{"compound": "CaSb3O(PO4)3", "space_group": "P21/m", "method": "r2SCAN", "formation energy [eV atom⁻¹]": -2.1}
{"compound": "Rb2ThCl6", "space_group": "P21/c", "method": "r²SCAN+rVV10", "formation energy [eV atom⁻¹]": -2.5}
{"compound": "monoclinic Sc2VTe4", "space_group": "Cm", "method": "r²SCAN+rVV10", "formation energy [eV atom⁻¹]": -1.2}
{"compound": "orthorhombic YMgAl4", "space_group": "Immm", "method": "r2SCAN", "formation energy [eV atom⁻¹]": -0.3}
{"compound": "triclinic MoTe2Se2Br", "space_group": "P-1", "method": "r²SCAN+rVV10", "formation energy [eV atom⁻¹]": -0.4}
{"compound": "hexagonal BaMg3Ag", "space_group": "P63/mmc", "method": "r2SCAN", "formation energy [eV atom⁻¹]": -0.1}
{"compound": "Pd2Cu13", "space_group": "P-1", "method": "r2SCAN", "formation energy [eV atom⁻¹]": 0.0}
{"compound": "PdPtCuAg", "space_group": "R3m", "method": "r2SCAN", "formation energy [eV atom⁻¹]": -0.1}
{"compound": "Ca3MgSn", "space_group": "Cmcm", "method": "r2SCAN", "formation energy [eV atom⁻¹]": -0.4}
{"compound": "Ba3InTe2O9", "space_group": "P-3m1", "method": "r2SCAN", "formation energy [eV atom⁻¹]": -2.1}
{"compound": "orthorhombic PuOBr2", "space_group": "Immm", "method": "r²SCAN+rVV10", "formation energy [eV atom⁻¹]": -2.3}
{"compound": "tetragonal SrAuSb", "space_group": "I41md", "method": "r²SCAN+rVV10", "formation energy [eV atom⁻¹]": -0.9}
{"compound": "L12 Co3Pt", "method": "r2SCAN", "formation energy [eV atom⁻¹]": -0.1}
{"compound": "triclinic SrCdAs2O7", "space_group": "P-1", "method": "r2SCAN", "formation energy [eV atom⁻¹]": -1.9}
{"compound": "Cs4Au2BiSb", "space_group": "Amm2", "method": "r²SCAN+rVV10", "formation energy [eV atom⁻¹]": -0.6}
{"compound": "orthorhombic TiNiSi", "method": "r2SCAN", "formation energy [eV atom⁻¹]": -0.9}
{"compound": "Ga2PaCl8", "space_group": "C2/m", "method": "r²SCAN+rVV10", "formation energy [eV atom⁻¹]": -1.7}
{"compound": "TaMnNiPt", "space_group": "Pmmm", "method": "r2SCAN", "formation energy [eV atom⁻¹]": -0.4}
{"compound": "rhombohedral Tl3Ce3GeS8", "space_group": "R-3m", "method": "r²SCAN+rVV10", "formation energy [eV atom⁻¹]": -1.3}
{"compound": "tetragonal ScZr5Zn4", "space_group": "P4/mmm", "method": "r2SCAN", "formation energy [eV atom⁻¹]": -0.2}
{"compound": "rhombohedral Ag3MnSc3Se8", "space_group": "R-3m", "method": "r2SCAN", "formation energy [eV atom⁻¹]": -1.1}
{"compound": "hexagonal Cu6AuAl", "space_group": "P-6m2", "method": "r2SCAN", "formation energy [eV atom⁻¹]": -0.1}
{"compound": "C12H12CoN4O4", "space_group": "C2/c", "method": "r²SCAN+rVV10", "formation energy [eV atom⁻¹]": -0.3}
{"compound": "orthorhombic K4Sb3", "space_group": "Cmcm", "method": "r²SCAN+rVV10", "formation energy [eV atom⁻¹]": -0.6}
{"compound": "monoclinic Ba19In9N9", "space_group": "C2/m", "method": "r²SCAN+rVV10", "formation energy [eV atom⁻¹]": -0.7}
{"compound": "rhombohedral VCo2Pd", "space_group": "R-3m", "method": "r2SCAN", "formation energy [eV atom⁻¹]": -0.1}
{"compound": "tetragonal TiCo3Ga2", "space_group": "P4/mmm", "method": "r2SCAN", "formation energy [eV atom⁻¹]": -0.3}
{"compound": "orthorhombic Co2Pd", "space_group": "Pnma", "method": "r2SCAN", "formation energy [eV atom⁻¹]": 0.1}
{"compound": "monoclinic Tl2SnCl4F2", "space_group": "C2/m", "method": "r²SCAN+rVV10", "formation energy [eV atom⁻¹]": -1.7}
{"compound": "rhombohedral Sr2EuSbO6", "space_group": "R-3", "method": "r2SCAN", "formation energy [eV atom⁻¹]": -2.7}
{"compound": "LaTc4Ge2", "space_group": "Cmmm", "method": "r2SCAN", "formation energy [eV atom⁻¹]": -0.5}
{"compound": "orthorhombic Sm3Mn4Sn4", "space_group": "Immm", "method": "r2SCAN", "formation energy [eV atom⁻¹]": -0.5}